Calculated properties

Bi5V3O15 in P1, temperature: 400 / hybrid DFT (HSE06) / lattice part of the thermal conductivity parallel to c at 400 K (Boltzmann transport theory, HSE06 hybrid DFT): 0.85 W/(m K)
Zn2SnSiSb4 in I-4, (213) surface / DFT (r2SCAN) (remark: may be polar) / surface energy per unit area: 0.62 J m⁻²